[rev-vdW-DF2] SiH3Cl on Si-terminated Mo3Si(110) with 17.0 O atoms per nm² preadsorbed, slab cell with a surface area of 1.35 nm² (remark: this method missed its lab check on clean surfaces; the surface itself rearranges; the layer rearranges into a lower form than its reference; it may split as it lands; the search may have missed a lower arrangement of the layer; may include a further rebuilding of the surface; it binds differently on the clean surface): change in adsorption energy from the clean surface (positive if weaker) = 1.23 eV
[LAK ΔSCF on r²SCAN geometries] TaN(001)–amorphous HfO2–TaN(001) junction with O added at an areal density of 4.8 nm⁻², Hf atom (bonded to 5 O at 2.03 to 2.29 Å and 1 N at 2.14 Å; bonded to the added N; 3.0 Å into the amorphous HfO2 from the electrode's outer plane) at N on O's site (2.1 Å into the amorphous HfO2 from the electrode's outer plane) in a stack (remark: atoms' shifts narrowly missed their lab check; one small model of the interface; the stack has a lower, rebuilt form; includes a wider rearrangement of the stack; a final state screened by an electron from the metal, up to 1 eV under the poorly screened one; the oxide's binding energies are probably too high): difference of the Hf 4f binding energy from that of gaseous HfF4 (the solid's counted from the Fermi level, and the gas's from the vacuum level) = -8.50 eV
[HSEsol] rutile germanium oxide, complex formed by an Al-for-Ge substitution and a Ga-for-Ge substitution (Al_Ge–Ga_Ge), ground-state configuration in each charge state (remark: the pair may not be bound; not checked against measurements): transition level above valence band (-1/-2) = 0.78 eV, pressure coefficient of the transition level's height above the valence band (-1/-2) = 4 meV/GPa, pressure coefficient of the transition level's depth below the conduction band (-1/-2) = 48 meV/GPa
[rev-vdW-DF2//r²SCAN+rVV10] B2H6 adsorbed on bare rutile SnO2(110), coverage 0.78 per nm², intact (remark: not checked against measurements; depends on the slab's thickness; at best metastable, as a reacted form is lower in r2SCAN+rVV10): adsorption energy (negative if bound) = -0.69 eV
[r²SCAN+rVV10] bilayer of GaSe-type Ga2SSe (S-Ga-Ga-Se from the bottom) on PtSe2 sliding from AbC AccA to AbC BaaB stacking, stacking written from the bottom layer up, anion sites capitalized, lattice mismatch fully accommodated by strain (remark: not checked against measurements): lattice constant = 3.675 Å, biaxial strain of the PtSe2 layer = -0.32 %, biaxial strain of the GaSe-type Ga2SSe (S-Ga-Ga-Se from the bottom) layer = 0.31 %, magnitude of the electrostatic potential step across a lone GaSe-type Ga2SSe layer on this lattice = 0.214 V, change in the electrostatic potential step (vacuum above minus below) = -78.2 mV, switchable 2D polarization (half the magnitude of the change in the vertical dipole per area) = 0.346 pC/m
[RPBE//rev-vdW-DF2] SiHCl2* on acac-precovered CoSi(100) (mixed Co–Si termination, 2.6 acac ligands/nm²), 1.56 nm² cell, acac: acetylacetonate (remark: the same calculation in rev-vdW-DF2 missed its lab check on clean surfaces; the clean surface's cell may differ in width): change in adsorption energy from the clean surface (positive if weaker) = 0.40 eV
[r2SCAN meta-GGA] ordered Mg0.5Zn0.5O (Pmc2_1), Pt in an interstitial position (Pt_i), ordered alloy (remark: the spin is unsure; a lower state may be missing): unpaired electrons (charge +4) = 0.0, unpaired electrons (charge +3) = 1, unpaired electrons (charge +2) = 0.0, unpaired electrons (charge +1) = 1, unpaired electrons (charge 0) = 0.0
[r2SCAN meta-GGA] amorphous Ga-Zn-O with Ga:Zn = 5:1, Ga atom (bonded to 4 O at 1.83 to 1.93 Å), no defects, quench #8 (remark: such values missed their lab check; a learned potential made the glass; the sign means little, as η is near 1): quadrupole coupling C_Q of ⁷¹Ga = 18.5 MHz, field-gradient asymmetry η = 0.95
[LDA on rescaled PBEsol geometries] W (wolfram) (Im-3m), step along [01-1] (that of faces tilted towards (111)) on the (211) surface, no reconstruction, monolayer-high, from the (433) vicinal surface with 6.4 Å wide terraces (remark: the same calculation in r2SCAN+rVV10 missed its lab check; not converged with the slab's thickness or the k-mesh; depends on the convention for the terraces' area, here their perpendicular projection): step formation energy per period = 385 meV, step formation energy per length = 86.7 meV/Å
[r2SCAN meta-GGA] ZrB2 (zirconium boride) (P6/mmm), vacancy-mediated Si diffusion, occupying the Zr lattice site, associated with a missing Zr atom (remark: not checked against measurements; activation energies built on it missed their lab check): migration barrier (within the (001) plane) = 4.52 eV, upper bound on the migration barrier (in all three dimensions) = 8.35 eV, top of the highest hop in which the guest moves (above the lowest guest-vacancy pair) = 4.52 eV
[LAK with a full core hole on r²SCAN geometries] amorphous In-Ga-Zn oxide (In:Ga:Zn = 5:1:6), O atom (of a hydroxyl; neighbours Zn at 1.96 Å (which has 4 O), Zn at 1.99 Å (4 O), In at 2.18 Å (4 O); H at 1.008 Å; 1.01 Å from the defect) at interstitial H (charge +1; as a hydroxyl; nearest metals Zn at 2.4 Å, Zn at 2.4 Å, In at 2.6 Å, Ga at 2.7 Å and In at 2.9 Å) (remark: such values missed their lab check; a learned potential made the glass): shift of the onset of the O K-edge absorption (relative to the same atom without the defect) = 2.28 eV, shift of the centroid of the O K-edge absorption (relative to the same atom without the defect) = 1.10 eV
[LAK with a full core hole on r²SCAN geometries] amorphous InGaZnO4 (cooled at 270 K/ps), O atom (of a hydroxyl; neighbours In at 2.10 Å (which has 5 O), Zn at 2.14 Å (4 O), Zn at 2.23 Å (4 O); H at 0.975 Å; 0.97 Å from the defect) at interstitial H (charge +1; as a hydroxyl; nearest metals Zn at 2.3 Å, Zn at 2.6 Å, In at 2.7 Å, Ga at 2.7 Å and Zn at 2.7 Å), 1 eV broadening, energy scale calibrated to ZnO's measured peak (remark: such values missed their lab check; a learned potential made the glass): onset of the O K-edge absorption (where the cross-section reaches 0.25 Mb) = 533.15 eV, centroid of the O K-edge absorption (over 528 to 548 eV) = 539.10 eV, peak energy of the O K-edge absorption (the only peak) = 537.8 eV